Calculated properties

Crystal; Space group; Functional; Result
ZrNi4Cd intermetallic; F-43m; DFT-r2SCAN; "principal EFG component Vzz at the Zr site 0.00 ×10²¹ V/m²; principal EFG component Vzz at the Ni site -3.70 ×10²¹ V/m²; Ni quadrupolar asymmetry parameter ηQ 0.00; absolute value of eQV_zz/h at the nickel nucleus 14.5 MHz; highest zero-field quadrupole resonance frequency of the Ni nuclei 7.25 MHz; principal EFG component Vzz at the Cd site 0.00 ×10²¹ V/m²"
Mo3Te2S4; P3m1; r2SCAN+rVV10; volume 20.9 Å³/atom
HfNb3C4 (hafnium niobium carbide); Pm-3m; DFT-r2SCAN; "imaginary part of the interband dielectric function at 0.5 eV 37; imaginary part of the interband dielectric function at 0.75 eV 15; imaginary part of the interband dielectric function at 1 eV 12; imaginary part of the interband dielectric function at 1.25 eV 9.1; imaginary part of the interband dielectric function at 1.5 eV 8.5; imaginary part of the interband dielectric function at 2 eV 8.9"
Ga2Se3TeZn; P1; r2SCAN+rVV10; "second-order elastic constant C44 37.5 GPa; second-order elastic constant C55 37.4 GPa; second-order elastic constant C66 36.5 GPa; second-order elastic constant C14 0.9 GPa; second-order elastic constant C15 -4.2 GPa; second-order elastic constant C16 3.5 GPa"